{"compound": "Be2SnGeP4(116)", "space_group": "I-4", "method": "r2SCAN+rVV10", "surface energy per unit area [J m⁻²]": 1.3}